Compound  Symmetry  Method  Remark  Bulk ballistic G/A along [10-1] (T = 300 K) [×10¹⁵ S/m²]
platinum (Pt)  Fm-3m  RPBE on rescaled PBEsol geometries  not checked against measurements  2.01